{"compound": "GaBN2", "space_group": "Aem2", "method": "r2SCAN+rVV10", "average volume per atom [Å^3/atom]": 11}
{"compound": "Ti3Ag3Au", "space_group": "Cmmm", "system": "biaxially strained by -2.4% in the (010) plane, cell otherwise fixed", "method": "r2SCAN meta-GGA", "net magnetic moment μ [μB/atom]": 0.1}
{"compound": "Ni3PdInBi", "space_group": "P-6m2", "method": "DFT (PBEsol)", "remark": "without LO-TO splitting", "highest-frequency Γ mode without LO–TO splitting [cm-1]": 213}
{"compound": "Co4Ga", "space_group": "I4/m", "system": "spins alternating (001) planes", "method": "HSE06 hybrid DFT", "computed bandgap energy [eV]": 0.0}
{"compound": "KSrSiO3F", "space_group": "P-6m2", "method": "B3LYP", "computed min. direct gap [eV]": 4.860}
{"compound": "Rb2Si3Te5", "space_group": "C2/m", "method": "PET-MAD-S 1.6 (machine-learned potential)", "bulk modulus B_0 [GPa]": 20}
{"compound": "Pb3Se4", "space_group": "Pbam", "method": "DFT (PBEsol)", "unit-cell edge length a [Å]": 7.801, "cell parameter along the b axis [Å]": 11.62, "lattice parameter c [Å]": 4.317, "ρ [g/cm³]": 7.957, "mean nearest-neighbour (NN) spacing [Å]": 2.880}
{"compound": "SbAs3Se2Te4", "space_group": "Pm", "method": "BEEF-vdW", "computed min. direct gap [eV]": 0.363}
{"compound": "Pt3Ni3Ge4", "space_group": "Cm", "system": "at 10 GPa", "method": "r2SCAN meta-GGA", "first-shell Pt bond distance (max.) [Å]": 2.852, "ΔV/V_0 [%]": -5.245}
{"compound": "Co4SnGe", "space_group": "Pmc21", "method": "PET-OMat-S (machine-learned potential)", "remark": "without LO-TO splitting", "highest-frequency Γ mode without LO–TO splitting [cm-1]": 277}
{"compound": "V2Re2Mo3", "space_group": "C2/m", "method": "PET-MAD-S 1.6 (machine-learned potential)", "average volume per atom [Å^3/atom]": 15}
{"compound": "SrBi2TiO6", "space_group": "R3", "system": "at 12 GPa", "method": "TPSSh", "computed min. direct gap [eV]": 3.662}
{"compound": "Pt4CuAl5", "space_group": "P4/mmm", "method": "MGGAC", "remark": "doubtful", "optical reflectance for 589 nm light [%]": 57.38, "refractive index at 589 nm": 1.946, "extinction coefficient k at 589 nm": 3.096}
{"compound": "Fe2PtAgNi4", "space_group": "P4/mmm", "method": "MACE-MPA-0 (machine-learned potential)", "Hill-averaged shear modulus G_H [GPa]": 82.68, "Hill-averaged Young's modulus [GPa]": 216.0, "elastic stiffness c11 [GPa]": 249.5, "elastic stiffness c12 [GPa]": 136.2, "elastic stiffness c13 [GPa]": 158.8, "elastic stiffness c33 [GPa]": 270.1}
{"compound": "Tl3AsSe3", "space_group": "R3m", "system": "+1.5% strain applied along the [1-100] axis", "method": "DFT (PBEsol)", "mean transverse normal strain [%]": -0.720}
{"compound": "Ca2Ni2O5", "space_group": "P4/mmm", "method": "HSEsol", "remark": "doubtful", "computed bandgap energy [eV]": 0.9}